{"compound": "Mo₆B₃C", "space_group": "Amm2", "method": "r2SCAN", "lowest optical phonon at the zone centre (negative if imaginary) [cm⁻¹]": 125.0}